DFT results

Calculations on Hf2Se3 (space group Cc) with r2SCAN yield a shear elastic modulus of 46 GPa and a tensile modulus of 114 GPa.
With r2SCAN+rVV10, we obtain for Ti3Sb4 (titanium antimonide) (space group C2/m) a calculated band gap of 0.00 eV.